Simulation summary

According to r²SCAN, Ni migration by the vacancy mechanism in NbSi2 (space group P6222) (on Nb's site, paired with a vacancy of Nb) has a Bader charge of Ni (in the lowest state) of -0.13 e, a magnetic moment of Ni (in the lowest state) of 0 μB, a relaxation volume (in the lowest state) of -10.8 Å³, a shortest Ni-Si distance (in the lowest state) of 2.51 Å and a shortest Ni-Nb distance (in the lowest state) of 3.17 Å.
According to r²SCAN, an extra Ni atom in amorphous Ta2O5 (charge +2, mean over cells) (remark: a learned potential made the glass) has a Bader charge of Ni (at the start of migration) of 1.35 e, a net spin moment (at the start of migration) of 2 μB, a distance from Ni to its nearest atom (at the start of migration) of 1.96 Å and a strain energy of the glass (at the start of migration) of 2.09 eV.
At the r²SCAN level, Ni interstitial in a-GeO$_2$ (charge +3, mean over cells' lowest sites) (remark: a learned potential made the glass; charge or spin leaves the guest in some cells; an electronic state is unsure) shows a Bader charge of Ni of 1.41 e and a net spin moment of 1 μB.